First-principles data

rocksalt-structured AlN with 6.25% of its cation sites taken by Zn and 2.08% by W, zero pressure, one Al44Zn3WN48 SQS
functional: PBEsol
remark: not checked against measurements
lattice constant a: 4.073 Å

amorphous InGaZnO4 of low density (4.75 g/cm³), 9 non-hydroxyl O atoms (those within 4 Å of the defect) at interstitial H (charge -1; as a hydroxyl; nearest metals Zn at 2.5 Å, Zn at 2.5 Å, Zn at 3.2 Å, Ga at 3.6 Å and In at 3.6 Å)
functional: r2SCAN
remark: not checked against measurements; a learned potential made the glass; metals trap two of the electrons, and in HSE06 such forms are almost never as stable as charge +1; without the cell's charged background, about 0.2 eV higher per unit of positive charge
site-averaged initial-state O 1s CLBE shift relative to the same sites without the defect: -0.17 eV

the reaction CN* → C* + N* on Si-terminated CoSi2(111)
functional: harmonic transition-state theory on rev-vdW-DF2
remark: this method missed its lab check on barriers; a much lower path may exist
lg(k_fwd/s⁻¹) at 200 °C: -11.4
lg(k_fwd/s⁻¹) at 300 °C: -7.2
lg(k_fwd/s⁻¹) at 400 °C: -4.3

an isolated pair of neutral Sn and Pt atoms, lowest electronic state found, relative to the separate atoms
functional: scalar-relativistic CCSD(T)
remark: not checked against measurements
pair potential V(r) at r = 0.9 Å: 496.4 eV
pair potential V(r) at r = 1 Å: 315.0 eV

first transition state in the aqueous cleavage of the Sb-O bond of Sb(OH)2-OSb(OH)2 (a cluster model of the native oxide of a III-V compound of Sb) by water, 3 further explicit waters, in pure water, associative path; at this point: Sb-O forms
functional: B3LYP-D4/C-PCM
Sb-O bond distance (bond to the leaving group): 2.010 Å
imag. freq. (abs. value): 77 cm^-1
forming Sb–O bond distance: 3.130 Å
forming bond–leaving group bond angle: 80 °

bare wurtzite ZnO(10-10), ordered monolayer of the thiol C10H5F17S (R-SH → RS* + H*, R = 1H,1H,2H,2H-perfluorodecyl, H* on a surface anion), coverage 2.98 molecules nm⁻², 1 per surface cell
functional: r²SCAN+rVV10 on rev-vdW-DF2 geometries
remark: not checked against measurements
energy change per molecule on reaction of the gas with the uncoated surface (negative if energy is released): -2.86 eV

orthorhombic AsGa2Rh5 (space group Pbam, no. 55), at the r2SCAN equilibrium geometry, lattice constants ordered c < a < b
functional: LAK
areal ballistic conductance for transport normal to the (111) plane: 0.443 ×10¹⁵ S/m²

gas-phase dissociative ionization e⁻ + BH(NMe3) → BH⁺ + NMe3 + 2 e⁻
functional: B2GP-PLYP-D3(BJ)//ωB97X-D3(BJ)
remark: not checked against measurements; a ground state's spin is unsure
thermochemical threshold at 0 K: 10.59 eV

bare Ru(0001) surface, reaction Ru(EtCp)2 → C14H17Ru* + H* (by C-H scission; Ru(EtCp)2 = bis(ethylcyclopentadienyl)ruthenium) at a full inhibitor layer of chlorotrimethylsilane (bound by SiMe3Cl → SiC3H8Cl* + ½ H2; 1.9 per nm²), less one molecule per cell,, 1.57 nm² supercell
functional: r²SCAN+rVV10
remark: an unconfirmed saddle; the inhibitors move aside, over an unknown barrier; the reference layer relaxed to a lower form
reacting C-H distance at the transition state: 1.48 Å
reacting H-Ru distance at the transition state: 1.70 Å
reacting C-Ru distance at the transition state: 2.13 Å

bare (001) surface of the monoclinic polymorph of WO3, ordered monolayer of the sulfonic acid C6H6O3S (R-SO3H → RSO3* + H*, R = phenyl, H* on a surface anion)
functional: optB88-vdW on rev-vdW-DF2 geometries
remark: this kind of calculation missed its lab check; at one density or more, protons moved, so the layer isn't quite the equation's product
molecular surface concentration (1.84 or 3.69, whichever has the lower energy per molecule): 3.69 molecules/nm²

neutral Rb atom interacting with a neutral Tl atom in vacuum, Φ = V/V_C, with V_C the bare-nucleus Coulomb repulsion, lowest electronic state found
functional: scalar-relativistic r²SCAN
remark: not checked against measurements
Coulomb screening factor for atoms 0.8 Å apart: 0.0127
Coulomb screening factor for atoms 0.9 Å apart: 0.00887
Coulomb screening factor for atoms 1 Å apart: 0.00624

(001) MgO/BeO superlattice in the rock-salt structure, repeating sequence of 4 then 2 cation planes, unstressed cell
functional: HSE06 on r²SCAN+rVV10 geometries
remark: not checked against measurements; the rock-salt cell is probably only metastable
energy with respect to 0.667 rock-salt MgO + 0.333 wurtzite BeO: 263.0 meV per formula unit